Calculated properties

r2SCAN+rVV10 gives a Cl atom (in BCl2; bonded to B) of reacted BCl3 (split into BCl2 (on Ni and Si) and Cl (on Si)) on bare NiSi(010), in the setting Pnma, whose b is the shortest axis (coverage 0.89 per nm²) (remark: the thin slab distorts; the surface is metastable, as it has a lower form; other products may be lower) an internuclear distance of the chlorine-boron bond of 1.81 Å and a perpendicular height above the outermost heavy atom of the adsorbate-free substrate of 2.8 Å.